First-principles data

Compound  Symmetry  Case  Theory  Remark  Hole effective mass m_h* harmonically averaged over directions [m₀]
C4H6O2  Fdd2  at 4 GPa  HSE06+D3  doubtful  3.715
AgNCO  P2_1/m  -  HSE06+D3  doubtful  1.464